CaCu5-type YFe5 (P6/mmm), (10-10) surface; DFT-r2SCAN (remark: on the YFe side of (10−10), next to Fe and Y); energy of dissociatively adsorbed CH₄ with adjacent fragments, using the r²SCAN functional -0.91 eV